DFT results

amorphous InGaZnO4 (cooled at 3 K/ps), O atom (bonded to 2 In and 2 Zn; 2.64 Å from the defect) at an O vacancy holding one H (charge -1; as H on metal; the missing O was bonded to 3 In; nearest metals In at 1.6 Å, In at 2.1 Å, In at 2.2 Å, Ga at 2.9 Å and Ga at 3.5 Å); r²SCAN (remark: not checked against measurements; a learned potential made the glass; metals trap two of the electrons, and in HSE06 such forms are almost never as stable as charge +1; without the cell's charged background, about 0.2 eV higher per unit of positive charge; with the core hole its sign may differ); ΔE_B(O 1s, initial state) with respect to the pristine-film O average 0.28 eV; initial-state ΔBE(O 1s) vs. the same atom without the defect -0.09 eV